DFT results

Within DFT-r2SCAN, Au3 Ge1 La2 Zn4 (P-4m2) is found to have an energy width ΔE of the hyperbolic window of 0.00 eV and a mean ε2 over 800–2500 nm (interband only, no Drude term) of 42.
Within DFT-r2SCAN, Ti3NbRh2 (P4/mmm) is found to have an energy width ΔE of the hyperbolic window of 0.00 eV and a mean ε2 over 800–2500 nm (interband only, no Drude term) of 52.
Within DFT-r2SCAN, Au1 Ga7 La2 (P4mm) is found to have an energy width ΔE of the hyperbolic window of 0.00 eV and a mean ε2 over 800–2500 nm (interband only, no Drude term) of 49.
Within DFT-r2SCAN, Al3 Mg1 (P6_3/mmc) is found to have an energy width ΔE of the hyperbolic window of 0.00 eV and a mean ε2 over 800–2500 nm (interband only, no Drude term) of 97.
Ga4 Ir3 Pd1 Sr2 (P-4m2) was studied in DFT-r2SCAN, where its energy width ΔE of the hyperbolic window equals 0.00 eV and its mean ε2 over 800–2500 nm (interband only, no Drude term) equals 41.
Within DFT-r2SCAN, PdAu2Ga6 (Immm) is found to have an energy width ΔE of the hyperbolic window of 0.00 eV and a mean ε2 over 800–2500 nm (interband only, no Drude term) of 29.
Within DFT-r2SCAN, ScNiIrZn (Pmmm) is found to have an energy width ΔE of the hyperbolic window of 0.00 eV and a mean ε2 over 800–2500 nm (interband only, no Drude term) of 41.
Within DFT-r2SCAN, Ge3 Ni4 Si1 Y2 (P-4m2) is found to have an energy width ΔE of the hyperbolic window of 0.00 eV and a mean ε2 over 800–2500 nm (interband only, no Drude term) of 28.
Within DFT-r2SCAN, Rh3 Zn2 Zr3 (P6_3/mcm) is found to have an energy width ΔE of the hyperbolic window of 0.00 eV and a mean ε2 over 800–2500 nm (interband only, no Drude term) of 56.
Within DFT-r2SCAN, P2 Rh8 Y1 (C2/m) is found to have an energy width ΔE of the hyperbolic window of 0.00 eV and a mean ε2 over 800–2500 nm (interband only, no Drude term) of 69.
Mg3ZrRh3 (Cmmm) was studied in DFT-r2SCAN, where its energy width ΔE of the hyperbolic window equals 0.00 eV and its mean ε2 over 800–2500 nm (interband only, no Drude term) equals 30.
Au1 B1 Pd3 Y1 (P6/mmm) was studied in DFT-r2SCAN, where its energy width ΔE of the hyperbolic window equals 0.00 eV and its mean ε2 over 800–2500 nm (interband only, no Drude term) equals 35.
Sr6RhPd (Amm2) was studied in r2SCAN+rVV10, where its energy width ΔE of the hyperbolic window equals 0.00 eV and its mean ε2 over 800–2500 nm (interband only, no Drude term) equals 29.
Within DFT-r2SCAN, LaRhPdSn (P-3m1) is found to have an energy width ΔE of the hyperbolic window of 0.00 eV and a mean ε2 over 800–2500 nm (interband only, no Drude term) of 21.
Ca1 Pd1 Si1 Zn2 (Imm2) was studied in DFT-r2SCAN, where its energy width ΔE of the hyperbolic window equals 0.00 eV and its mean ε2 over 800–2500 nm (interband only, no Drude term) equals 25.
Within r2SCAN+rVV10, C1 Te2 Y3 (C2/c) is found to have an energy width ΔE of the hyperbolic window of 0.25 eV and a mean ε2 over 800–2500 nm (interband only, no Drude term) of 2.6.
Within DFT-r2SCAN, Ag5 Ga4 Sn1 (C2/m) is found to have an energy width ΔE of the hyperbolic window of 0.00 eV and a mean ε2 over 800–2500 nm (interband only, no Drude term) of 87.
Li2Mg6Pd (P-3m1) was studied in DFT-r2SCAN, where its energy width ΔE of the hyperbolic window equals 0.00 eV and its mean ε2 over 800–2500 nm (interband only, no Drude term) equals 22.
Within DFT-r2SCAN, Au4ZnBi (P4/mmm) is found to have an energy width ΔE of the hyperbolic window of 0.00 eV and a mean ε2 over 800–2500 nm (interband only, no Drude term) of 63.
Within r2SCAN+rVV10, LaY2Te3 (P-3m1) is found to have an energy width ΔE of the hyperbolic window of 0.00 eV and a mean ε2 over 800–2500 nm (interband only, no Drude term) of 3.2.
Within DFT-r2SCAN, Al3 Ca2 Sn1 (R-3m) is found to have an energy width ΔE of the hyperbolic window of 0.00 eV and a mean ε2 over 800–2500 nm (interband only, no Drude term) of 40.
Within DFT-r2SCAN, Sc2Cu4Ga3Al (P-4m2) is found to have an energy width ΔE of the hyperbolic window of 0.00 eV and a mean ε2 over 800–2500 nm (interband only, no Drude term) of 30.
Ti9ZnIn2 (P4/mmm) was studied in DFT-r2SCAN, where its energy width ΔE of the hyperbolic window equals 0.00 eV and its mean ε2 over 800–2500 nm (interband only, no Drude term) equals 31.
Within DFT-r2SCAN, Hf5 Rh4 Ta1 (P4/mmm) is found to have an energy width ΔE of the hyperbolic window of 0.00 eV and a mean ε2 over 800–2500 nm (interband only, no Drude term) of 42.